- AlN(0001) slab with three F adatoms per four first-layer Al atoms, surface Al atom (bonded to F and 3 N; 1.7 Å below the adsorbate-free surface's top heavy atom; one of 2 alike) beside reacted GaMe3 (split into C2H6Ga (on Al and F) and CH3 (on Al)), adsorbate coverage of 1.00 per nm²: r²SCAN ΔSCF on r²SCAN+rVV10 geometries (remark: its lab check passed, but had no case like this; the slab has an unscreened polarization field; other products may be lower) final-state (screening) part of the Al 2p3/2 shift (relative to the substrate's own line) 0.42 eV